With r²SCAN+rVV10, we obtain for a single P adatom on bare tetragonal W2N(001), of the β-Mo2N type (remark: not checked against measurements; the slab's magnetism may be an artefact; the surface is metastable, as it has a lower form) an Eb of the adatom relative to the free atom (negative = bound) of -6.125 eV.
With rev-vdW-DF2, we obtain for an individual Zn adatom on the (2×1) reconstruction of Si(100) with all dimer atoms singly Cl-terminated (remark: the same calculation in r2SCAN+rVV10 missed its lab check on metal adatoms) an Eb of the adatom relative to the free atom (negative = bound) of -0.184 eV.
Calculations on a single Cu atom adsorbed on Pt(111) at a biaxial strain of −1.5% with GGA-PBEsol (remark: the same calculation in r2SCAN+rVV10 missed its lab check on metal adatoms) yield an Eb of the adatom relative to the free atom (negative = bound) of -3.531 eV.
Calculations on a lone Zn ad-atom directly on InP(110), with no layer in between with r²SCAN+rVV10 (remark: this method missed its lab check on metal adatoms; the adatom is metastable, as it's lower once it enters or rearranges the surface) yield an Eb of the adatom relative to the free atom (negative = bound) of -1.105 eV.
Calculations on an Y adatom on W(110) with r²SCAN+rVV10 (remark: this method missed its lab check on metal adatoms) yield an Eb of the adatom relative to the free atom (negative = bound) of -5.517 eV.
Calculations on an isolated Al adatom on clean m-HfO2(-111) with rev-vdW-DF2 (remark: the same calculation in r2SCAN+rVV10 missed its lab check on metal adatoms) yield an Eb of the adatom relative to the free atom (negative = bound) of -2.214 eV.
Calculations on a single C adatom on bare NiSi(010), in the setting Pnma, whose b is the shortest axis with r²SCAN+rVV10 (remark: not checked against measurements; the thin slab distorts; the surface is metastable, as it has a lower form) yield an Eb of the adatom relative to the free atom (negative = bound) of -6.944 eV.
Calculations on an isolated Sn adatom on θ-TaN (0001) whose next N sites are all taken by NH with r²SCAN+rVV10 (remark: this method missed its lab check on metal adatoms; the program warned about an electronic state; the slab's magnetism may be an artefact; an idealized termination) yield an Eb of the adatom relative to the free atom (negative = bound) of -2.838 eV.
With r²SCAN+rVV10, we obtain for a single W adatom on two layers of pseudomorphic Ta on Mo(110) (remark: this method missed its lab check on metal adatoms; the added element's arrangement is assumed) an Eb of the adatom relative to the free atom (negative = bound) of -6.029 eV.
Calculations on a Mn adatom on Cu(110) with GGA-PBEsol (remark: the same calculation in r2SCAN+rVV10 missed its lab check on metal adatoms) yield an Eb of the adatom relative to the free atom (negative = bound) of -3.378 eV.
Calculations on a single Ir atom adsorbed on Au(111) at a biaxial strain of −1.5% with GGA-PBEsol (remark: the same calculation in r2SCAN+rVV10 missed its lab check on metal adatoms; functionals disagree on its spin) yield an Eb of the adatom relative to the free atom (negative = bound) of -4.275 eV.
With r²SCAN+rVV10, we obtain for an adsorbed Au monomer on Al(111) stretched biaxially by 3% (remark: this method missed its lab check on metal adatoms) an Eb of the adatom relative to the free atom (negative = bound) of -3.870 eV.
With RPBE, we obtain for an Y adatom on Ni(111) (remark: the same calculation in r2SCAN+rVV10 missed its lab check on metal adatoms) an Eb of the adatom relative to the free atom (negative = bound) of -5.074 eV.
With RPBE, we obtain for an adsorbed Ag monomer on Rh(111) stretched biaxially by 3% (remark: the same calculation in r2SCAN+rVV10 missed its lab check on metal adatoms; the program warned about an electronic state) an Eb of the adatom relative to the free atom (negative = bound) of -1.992 eV.
Calculations on a Cl adatom on Pd(100) with RPBE (remark: not checked against measurements; the slab's magnetism may be an artefact) yield an Eb of the adatom relative to the free atom (negative = bound) of -2.897 eV.
Calculations on one yttrium atom adsorbed on the bare (001) face of β-phase Mo2N with RPBE (remark: the same calculation in r2SCAN+rVV10 missed its lab check on metal adatoms) yield an Eb of the adatom relative to the free atom (negative = bound) of -3.847 eV.